Computed values

GW (G₀W₀@PBEsol) run on PbSiC₂ in P3m1, #156, ε_biax = -3% in the (0001) plane, all other strains zero finished: calculated band-gap energy = 1.01 eV
PBE run on CdGePSb in R3m finished: N(E) within ~0.2 eV of EF = 0.528 states/eV per atom, mean carrier speed at the Fermi energy = 3.913 10⁵ m/s
WC run on GaAlO₃ in Pm3̄m, #221 finished: N(E) within ~0.2 eV of EF = 0.426 states/eV per atom
PBE+D3(BJ) run on cadmium(II) chloride in R3̄m, #166 finished: minimum optical phonon frequency ω_min at the Γ point (imaginary modes negative) = 127.3 cm^-1